{"compound": "RhCo3", "space_group": "Pm-3m", "method": "DFT-PBEsol", "minimum optical phonon frequency ω_min at the Γ point (imaginary modes negative) [cm-1]": 143.2}
{"compound": "NiBaGe2", "space_group": "R-3m", "method": "MACE-MPA-0 (machine-learned potential)", "minimum optical phonon frequency ω_min at the Γ point (imaginary modes negative) [cm-1]": 87.98}
{"compound": "Cu2CaBaSi2", "space_group": "P-3m1", "method": "AM05", "minimum optical phonon frequency ω_min at the Γ point (imaginary modes negative) [cm-1]": 84.57}
{"compound": "Ir2LaGeSi", "space_group": "I4mm", "method": "PET-OMAD-S (machine-learned potential)", "minimum optical phonon frequency ω_min at the Γ point (imaginary modes negative) [cm-1]": 107.4}
{"compound": "InTeS", "space_group": "Cmcm", "method": "SevenNet-0 (machine-learned potential)", "remark": "doubtful: it relaxed to a cell whose proportions differ from the given one's by over 8%", "minimum optical phonon frequency ω_min at the Γ point (imaginary modes negative) [cm-1]": -43.48}
{"compound": "ZrGe2O6", "space_group": "P-31m", "method": "rigid-ion Morse (force field)", "minimum optical phonon frequency ω_min at the Γ point (imaginary modes negative) [cm-1]": 192.4}
{"compound": "Nb2CaSrO6", "space_group": "I-42m", "method": "MACE-MPA-0 (machine-learned potential)", "minimum optical phonon frequency ω_min at the Γ point (imaginary modes negative) [cm-1]": -107.7}
{"compound": "AlAu3Pd4", "space_group": "I4/mmm", "method": "PET-OMat-S (machine-learned potential)", "minimum optical phonon frequency ω_min at the Γ point (imaginary modes negative) [cm-1]": 80.56}
{"compound": "MoTa3Si2", "space_group": "Fmm2", "method": "DFT-PBEsol", "minimum optical phonon frequency ω_min at the Γ point (imaginary modes negative) [cm-1]": 116.0}
{"compound": "Pd4Pt4Fe", "space_group": "I4/mmm", "method": "EAM (force field)", "minimum optical phonon frequency ω_min at the Γ point (imaginary modes negative) [cm-1]": 81.71}
{"compound": "Ga3In2As3Sb2", "space_group": "Imm2", "method": "PET-OMat-S+D3(BJ) (machine-learned potential)", "minimum optical phonon frequency ω_min at the Γ point (imaginary modes negative) [cm-1]": 37.95}
{"compound": "Ni6Ta7", "space_group": "R-3m", "method": "MACE-MPA-0 (machine-learned potential)", "minimum optical phonon frequency ω_min at the Γ point (imaginary modes negative) [cm-1]": 56.14}
{"compound": "AlPt8", "space_group": "I4/mmm", "method": "PET-OMat-S (machine-learned potential)", "minimum optical phonon frequency ω_min at the Γ point (imaginary modes negative) [cm-1]": 81.64}
{"compound": "Zn3Be2SSe4", "space_group": "Cm", "method": "DFT-PBEsol", "minimum optical phonon frequency ω_min at the Γ point (imaginary modes negative) [cm-1]": 63.44}
{"compound": "In2GaP2Sb", "space_group": "I-4m2", "method": "PET-MAD-S 1.6+D3(BJ) (machine-learned potential)", "minimum optical phonon frequency ω_min at the Γ point (imaginary modes negative) [cm-1]": 43.60}
{"compound": "InBiS2", "space_group": "P21/m", "method": "PET-OMAD-S (machine-learned potential)", "minimum optical phonon frequency ω_min at the Γ point (imaginary modes negative) [cm-1]": 35.86}
{"compound": "Cd3HgS3Se", "space_group": "Cm", "method": "MACE-MPA-0 (machine-learned potential)", "minimum optical phonon frequency ω_min at the Γ point (imaginary modes negative) [cm-1]": 27.20}
{"compound": "In3Ga2Sb5", "space_group": "I-4m2", "method": "MACE-MPA-0 (machine-learned potential)", "minimum optical phonon frequency ω_min at the Γ point (imaginary modes negative) [cm-1]": 38.37}
{"compound": "GaAuZr4N2", "space_group": "P-6m2", "method": "DFT-PBEsol", "minimum optical phonon frequency ω_min at the Γ point (imaginary modes negative) [cm-1]": 61.20}
{"compound": "CuSc2Y", "space_group": "Cmcm", "method": "PET-OMAD-S (machine-learned potential)", "minimum optical phonon frequency ω_min at the Γ point (imaginary modes negative) [cm-1]": 74.22}
{"compound": "PdPtZr6", "space_group": "I4/mmm", "method": "DFT-PBEsol", "minimum optical phonon frequency ω_min at the Γ point (imaginary modes negative) [cm-1]": 64.32}
{"compound": "CaIr2O6", "space_group": "P-31m", "method": "DFT-PBEsol", "remark": "doubtful", "minimum optical phonon frequency ω_min at the Γ point (imaginary modes negative) [cm-1]": 157.1}
{"compound": "WSnF5", "space_group": "C2/c", "method": "DFT (LDA)", "minimum optical phonon frequency ω_min at the Γ point (imaginary modes negative) [cm-1]": -50.95}
{"compound": "CuPd3Pt2", "space_group": "P4/mmm", "method": "PET-MAD-S 1.6 (machine-learned potential)", "minimum optical phonon frequency ω_min at the Γ point (imaginary modes negative) [cm-1]": 57.33}
{"compound": "AgYS2", "space_group": "C2", "method": "DFT-PBEsol", "minimum optical phonon frequency ω_min at the Γ point (imaginary modes negative) [cm-1]": 53.13}
{"compound": "TaWMo2P4", "space_group": "P3m1", "method": "PET-OMat-S (machine-learned potential)", "minimum optical phonon frequency ω_min at the Γ point (imaginary modes negative) [cm-1]": 103.7}
{"compound": "Zr3GeO", "space_group": "Cmcm", "method": "DFT-PBEsol", "minimum optical phonon frequency ω_min at the Γ point (imaginary modes negative) [cm-1]": 111.1}
{"compound": "CdHg2S3", "space_group": "Imm2", "method": "Stillinger-Weber (force field)", "minimum optical phonon frequency ω_min at the Γ point (imaginary modes negative) [cm-1]": 70.37}
{"compound": "Pt2Hf", "space_group": "I4/mmm", "method": "DFT-PBEsol", "minimum optical phonon frequency ω_min at the Γ point (imaginary modes negative) [cm-1]": 89.97}
{"compound": "RhMg2Sr", "space_group": "R3m", "method": "PET-MAD-S 1.6 (machine-learned potential)", "minimum optical phonon frequency ω_min at the Γ point (imaginary modes negative) [cm-1]": 79.74}
{"compound": "FeTaGe", "space_group": "P63mc", "method": "DFT-PBEsol", "minimum optical phonon frequency ω_min at the Γ point (imaginary modes negative) [cm-1]": 115.2}
{"compound": "Cu2Ag2Co3", "space_group": "I4mm", "method": "MACE-MPA-0 (machine-learned potential)", "minimum optical phonon frequency ω_min at the Γ point (imaginary modes negative) [cm-1]": 63.56}